* orthorhombic AlBS₃ in Cmc2₁, no. 36: r2SCAN meta-GGA depth of absorption at 30.4 nm by TDDFT 265.4 nm, depth of absorption at 58.4 nm by TDDFT 16.1 nm, reflectance at 30.4 nm by TDDFT 0.25 %, reflectance at 58.4 nm by TDDFT 11.7 %